Calculated properties

Task: estimate the RPBE//rev-vdW-DF2 result for SiI3OC(CH3)(CHC(CH3)(O))(ad) on the (011) face of PtSi ending in a layer of Si (b axis shortest, c axis longest) (remark: the same calculation in rev-vdW-DF2 missed its lab check; a lower, chelated state may have been missed).
Answer: binding energy to the surface (negative if bound) -0.89 eV and formation energy against CH4(g), H2O(g), SiH4(g), HI(g) and H2(g) 3.54 eV

Task: estimate the scalar-relativistic r²SCAN result for an isolated pair of neutral H and F atoms (lowest electronic state found, spin-unrestricted).
Answer: ⟨S²⟩ value at R = 0.25 Å 0.00, ⟨S²⟩ value at R = 0.3 Å 0.00, ⟨S²⟩ value at R = 0.35 Å 0.00, ⟨S²⟩ value at R = 0.4 Å 0.00, ⟨S²⟩ value at R = 0.45 Å 0.00 and ⟨S²⟩ value at R = 0.5 Å 0.00

Q: What does TASK give for vacant O site near the boundary between non-crystalline ZrO2 and non-crystalline Al2O3 (site in the amorphous Al2O3 film, 0.1 Å off interface 1, bonds to 1 aluminum and 2 zirconium) (remark: one site in one model; a metastable level in HSE06; the glass itself may hold the carrier; a nearby site is lower; a lower state of another sort isn't counted; the same calculation in HSE06 missed its lab check)?
A: The Fermi level above the amorphous ZrO2 VBM at which charge states 0 and -1 have equal formation energy is 4.07 eV.

Task: estimate the scalar-relativistic LDA result for an isolated pair of neutral P and Sc atoms (lowest electronic state found, relative to the separate atoms) (remark: not checked against measurements).
Answer: two-body interaction energy at 1.6 Å separation 1.793 eV, two-body interaction energy at 1.8 Å separation -2.450 eV and two-body interaction energy at 2 Å separation -4.103 eV

Q: What does HSE06-D3(BJ)//r²SCAN+rVV10 give for the reaction Al* + F* + HI(g) → AlI* + HF(g) at a top Al atom (originally bonded to 5 F) on AlF3 in amorphous form (cell area 1.39 nm²) (remark: not checked against measurements; one site of one small amorphous model)?
A: The ΔE of ligand uptake is 0.33 eV.

Task: estimate the r²SCAN with a full core hole result for an O atom (neighbours Zn at 1.93 Å (which has 5 O), In at 2.12 Å (6 O), In at 2.15 Å (6 O), In at 2.27 Å (6 O)) in amorphous In-Zn oxide (In:Zn = 1:1) (defect-free, quenched sample 3, 1 eV broadening, energy scale calibrated to ZnO's measured peak) (remark: not checked against measurements; a learned potential made the glass).
Answer: peak absorption cross section at the oxygen K edge (1st peak out of 3) 0.97 Mb, O K-edge absorption cross section at the 2nd of 3 peaks 0.89 Mb and σ_abs at the 3rd of 3 O K-edge peaks 0.67 Mb

Q: What does LAK on r²SCAN geometries give for an O atom (bonded to 2 In and 1 Zn; 3.96 Å from the defect) at interstitial H (charge -1; as a hydroxyl; nearest metals Zn at 2.3 Å, In at 2.6 Å, In at 2.8 Å, Zn at 2.9 Å and In at 2.9 Å) in a-In–Ga–Zn–O with cation ratio In:Ga:Zn = 5:1:6 (remark: such values missed their lab check; a learned potential made the glass; it may ionize in a larger cell; metals trap two of the electrons, and in HSE06 such forms are almost never as stable as charge +1)?
A: The oxygen-17 quadrupolar coupling C_Q is 2.86 MHz.

Q: What does RPBE-D3//r²SCAN+rVV10 give for EtNH2 adsorbed on fluorinated monoclinic HfO2(-111), with 18.3 F per nm² (associative (non-dissociative) adsorption at 0.76 nm⁻²) (remark: not checked against measurements; the surface is metastable, as it has a lower form; a bond of the surface opens)?
A: The ΔE_ads (negative means binding) is -1.36 eV.

Task: estimate the one-shot HSE06 on r²SCAN+rVV10 orbitals and geometries result for a slab model of the tetragonal Hf0.5Zr0.5O2 (112) surface (P42/nmc, free-standing, 8 cation layers) (indexing cell: 3.6 × 3.6 × 5.2 Å, cation order: alternating Hf/Zr planes, surface cell: 2×1, adsorbates: none) (remark: not checked against measurements; it may have no barrier to the lower form; only metastable; the k-mesh can miss a band edge).
Answer: EA (bulk band edge, mean of both faces) 1.85 eV

Q: What does PBEsol ΔSCF on r²SCAN+rVV10 geometries give for an N atom (bonded to 2 H and C, and to Ru of the surface) of intact adsorbed aniline on bare RuAl(110) (coverage 1.00 per nm²) (remark: its lab check passed, but had no case like this)?
A: The N 1s BE (vs. EF, one-point calibration to experiment) is 400.45 eV.

Q: What does DD-r²SCAN give for Co on Al's site in wurtzite AlN (space group P63mc) (in its lowest form at each charge) (remark: not checked against measurements)?
A: The minimum principal component of the elastic dipole tensor for q = 0 (positive = expansive) is 2.1 eV, the P2 (q = 0), elastic dipole tensor eigenvalue with P1 ≤ P2 ≤ P3 (positive for expansion) is 2.2 eV and the elastic dipole tensor, max. principal value (q = 0, > 0 for expansion) is 3.6 eV.

Task: estimate the r²SCAN ΔSCF on r²SCAN+rVV10 geometries result for a Si atom (bonded to 3 Cl and Si, and to 2 O of the surface) of intact adsorbed Si2Cl6 on amorphous InGaZnO4 surface at a coverage of 6.9 OH per nm² (adsorbate coverage of 0.86 per nm²) (remark: not checked against measurements; one small patch, and a learned potential made the glass; the surface is metastable, as it has a lower form; at best metastable, as a reacted form is lower; a bond of the surface opens).
Answer: Si 2p3/2 binding energy shift relative to Si bonded to 3 Cl and Si in gas-phase Si2Cl6 -1.77 eV, initial-state contribution to the Si 2p3/2 core-level shift relative to Si bonded to 3 Cl and Si in gas-phase Si2Cl6 -0.59 eV and Si 2p3/2 BE shift due to final-state effects (ref. Si bound to 3 Cl and Si in Si2Cl6 vapour) -1.18 eV

Q: What does HSE06 (partly with r²SCAN force constants) + T-matrix and Boltzmann transport give for Ga-site Be (Be_Ga) in β-gallium sesquioxide (space group C2/m) (Ga(tet) site, charge state -1, excluding phonon-carrier scattering, isotropic average) (remark: the same calculation in r2SCAN missed its lab check on dopants that give free carriers; the defect's scattering is probably a little low; the change in the bonds probably reaches beyond the atoms calculated)?
A: The lattice thermal conductivity κL (300 K, 1e17 defects/cm³) is 16.2 W/(m K), the phononic thermal conductivity at 300 K with 1 × 10¹⁸ defects per cubic centimeter is 16.2 W/(m K), the lattice thermal conductivity (LTC) with 1 × 10^19 defects/cm^3 at T = 300 K is 16.1 W/(m K), the lattice thermal conductivity κL (300 K, 1e20 defects/cm³) is 15.0 W/(m K) and the lattice thermal conductivity at 300 K for a defect concentration of 1 × 10²¹ cm⁻³ is 10.7 W/(m K).

Task: estimate the harmonic transition-state theory on RPBE//rev-vdW-DF2 result for the reaction Ni(PF3)* → Ni* + PF3* on Ni-terminated δ-Ni2Si(100) (axes b < a < c).
Answer: log10 of the forward rate constant in s⁻¹ at 200 °C 4.4, log10 of the forward rate constant in s⁻¹ at 300 °C 5.8, log10 of the forward rate constant in s⁻¹ at 400 °C 6.9 and log10 of the site-normalized backward rate constant in s⁻¹ at unit coverages, 300 °C 5.9

Task: estimate the r2SCAN meta-GGA result for the Σ3 (110)/(114)[1-10] asymmetric tilt grain boundary in rock-salt MgO (remark: not checked against measurements).
Answer: grain-boundary energy, γGB 2.082 J m⁻² and BFV (boundary free volume per unit area) 0.46 angstrom

Task: estimate the ωB97X-D3(BJ) result for the transition state of the gas-phase oxidative addition Ru(PhEt) + H2O → RuH(PhEt)(OH) (triplet path; PhEt: ethylbenzene).
Answer: r_O–H (breaking bond) 1.42 angstrom, breaking-bond O-H MBO 0.34, bond-forming Ru···O distance 2.09 angstrom, Mayer bond order of the developing ruthenium–oxygen bond 0.55, bond-forming Ru···H distance 1.64 angstrom and Mayer bond order of the developing ruthenium–hydrogen bond 0.61

Q: What does RPBE//rev-vdW-DF2 give for Al(CH3)2* + WBr5* → Al(CH3)2Br* + WBr4* on W(110) (remark: close to its periodic image, so may depend on the cell's size; only an estimate, as no saddle converged; a reactant or product has no intact minimum)?
A: The activation energy relative to the separately adsorbed reactants is 0.14 eV.

Task: estimate the HSE06 hybrid DFT result for RhMg2 (space group I4/mmm) (remark: not checked against measurements).
Answer: ρ₀λ product along a (constant mean free path approximation) 15.0 ×10⁻¹⁶ Ω m², product of bulk resistivity and electron mean free path for current along c, with constant mean free path 10.5 ×10⁻¹⁶ Ω m² and product of bulk resistivity and electron mean free path, averaged over current directions, with constant mean free path 13.1 ×10⁻¹⁶ Ω m²

Task: estimate the r²SCAN on r²SCAN+rVV10 geometries result for intact adsorbed Al(iBu)3 on low-cristobalite SiO2 (101) facet terminated by single silanols at 4.9/nm² (adsorbate coverage of 0.61 per nm²).
Answer: adsorbate-induced vacuum level shift relative to the adsorbate-free surface 0.12 eV

Task: estimate the ωB97M-V/SMD//B3LYP-D4 result for the first transition state in the aqueous cleavage of the Si-H bond of Si(SiH3)3-H (a cluster model of silicon) by OH⁻ with N(CH3)4⁺ (3 further explicit waters, etchant at 1 mol/L, its parts already together, associative path; at this point: Si-O forms).
Answer: Wiberg bond order (WBO) of the silicon–hydrogen bond to the leaving group 0.92, IAO partial charge of the central Si 0.17 e, q_IAO(leaving H) -0.13 e and WBI(Si–O, forming) 0.16

Task: estimate the ωB97X-D3(BJ) result for gaseous FeCl(CO)2⁺ (quintet, cation of: dicarbonylchloroiron).
Answer: vibrational zero-point energy 0.435 eV, lowest normal-mode frequency (harmonic) 42 cm⁻¹ and highest harmonic frequency 2354 cm⁻¹

Task: estimate the r2SCAN meta-GGA result for the C54 TiSi2(001) / 7 atomic planes of N-terminated rock-salt TiN(111) / C54 TiSi2(001) junction (stacked bottom to top, 3:7:3 surface unit cells, max. strain 3%, successive twists of 18° and 18° between close-packed directions, a < b < c setting) (remark: this method missed its lab check; an idealized interface).
Answer: work of adhesion of the top TiSi2 on TiN 2.69 J m⁻²

Task: estimate the PBEsol ΔSCF on r²SCAN+rVV10 geometries result for an N atom (in Cl3H3MoN2; bonded to H, N and Mo) of the adsorbed product of the step N-MoCl4* + N2H4 → N-MoCl3(NHNH2)* + HCl (earlier: MoCl5 binds at N-H and loses Cl as HCl) on β-Si3N4(0001) (6.0 NH2/nm², 6.0 NH/nm²) (adsorbate coverage of 0.67 per nm²) (remark: its lab check passed, but had no case like this; the product may have lower forms).
Answer: nitrogen 1s ionisation energy referred to the adsorbate-free surface's vacuum level after calibration against a single measured line 402.31 eV and nitrogen 1s core-electron binding energy shift (ΔCEBE) from the same level in the substrate 1.76 eV

Q: What does collision-limit rate theory on ωB97M-V//ωB97X-D3(BJ) give for the gas-phase ligand-exchange reaction TaF5 + AlI3 → TaF4I + AlFI2 (remark: not checked against measurements; no saddle was found, and the real rate may be far lower)?
A: The base-10 logarithm of an upper bound on the probability of reaction per collision (100 °C, high-pressure limit) is -1.3, the base-10 logarithm of an upper bound on the probability of reaction per collision (200 °C, high-pressure limit) is -0.9, the base-10 logarithm of an upper bound on the probability of reaction per collision (300 °C, high-pressure limit) is -0.6 and the base-10 logarithm of an upper bound on the probability of reaction per collision (400 °C, high-pressure limit) is -0.4.

Task: estimate the r²SCAN-D4//ωB97X-D3(BJ) result for the gas-phase DEA reaction GeCl2(OH2) + e⁻ → GeCl(OH2) + Cl⁻ (remark: not checked against measurements).
Answer: 0 K thermochemical limit for the reaction 0.64 eV

Q: What does scalar-relativistic r²SCAN give for an isolated neutral V–Pb atom pair (lowest-energy spin-unrestricted solution found)?
A: The number of spin-up minus spin-down electrons with the atoms 0.7 Å apart is 1, the number of spin-up minus spin-down electrons with the atoms 0.8 Å apart is 1, the number of spin-up minus spin-down electrons with the atoms 0.9 Å apart is 1, the number of spin-up minus spin-down electrons with the atoms 1 Å apart is 1, the number of spin-up minus spin-down electrons with the atoms 1.1 Å apart is 1 and the number of spin-up minus spin-down electrons with the atoms 2.4 Å apart is 5.

Task: estimate the scalar-relativistic Hartree-Fock result for an isolated neutral Tc–Sb atom pair (lowest-energy spin-unrestricted solution found) (remark: unlike r2SCAN's).
Answer: number of spin-up minus spin-down electrons with the atoms 2 Å apart 4

Q: What does LDA on r²SCAN geometries give for the coherent twin boundary on (111) in GaAs (space group F-43m) (a rotation twin)?
A: The change in electron potential energy across the fault in the direction of the cation face is -0.004 eV.

Task: estimate the HSE06 hybrid DFT result for vacant O site near the boundary between non-crystalline Al2O3 and non-crystalline InGaZn4O7 (site in the amorphous InGaZn4O7 film, 1.4 Å off interface 2, bonds to 2 indium and 2 zinc) (remark: one site in one model; a metastable level; the glass itself may hold the carrier; this method missed its lab check; includes rebonding).
Answer: ε_vert(+1→0) − E_VBM(a-InGaZn4O7) 2.96 eV, energy gained by relaxing the defect in charge state 0 from the geometry of charge state +1 0.97 eV, ε_vert(0→+1) − E_VBM(a-InGaZn4O7) 0.80 eV, energy gained by relaxing the defect in charge state +1 from the geometry of charge state 0 1.19 eV and ΔQ = (Σ mi ΔR_i²)^½ between charge states +1 and 0 6.0 amu^½ Å

Task: estimate the HSE06 hybrid DFT result for the O-B pair (O_i–B_C) in 4H-carborundum (space group P6_3mc) (4H polytype, charge 0, spin 1/2, on the hexagonal site of C, about Cs symmetry, nucleus: Si with 1 O at 1.85 Å, 3 C at 1.86 to 1.91 Å and 1 B at 2.09 Å, 2.09 Å from the atom with the most spin) (remark: this charge is never the stable one; the isotropic part lacks core polarization).
Answer: weakest principal silicon-29 hyperfine coupling -35.9 MHz, middle principal silicon-29 HFC value by magnitude -40.0 MHz and ²⁹Si HF tensor principal value Aii (largest in magnitude) -92.4 MHz

Task: estimate the DFT (PBEsol) result for S diffusion in the Cu bulk (remark: the same calculation in r2SCAN missed its lab check).
Answer: overall diffusion activation energy (migration plus any defect formation) 1.61 eV

Q: What does ωB97M-V//ωB97X-D3(BJ) give for the gas-phase dissociation MoOCl(NMe2)⁻ → MoOCl + NMe2⁻ (remark: not checked against measurements)?
A: The dissociation energy D_0 is 4.29 eV.